Simulation summary

compound & space group & functional & modulus of elasticity in shear [GPa] & Young's modulus E [GPa] & ν & theoretical density [g/cc] & bulk modulus of elasticity [GPa] & universal elastic anisotropy index \\
\hline
InN$_2$SSc$_4$ & P-6m2, no. 187 & DFT-r2SCAN & 87.1 & 212 & 0.22 & 4.66 & 124 & 0.01 \\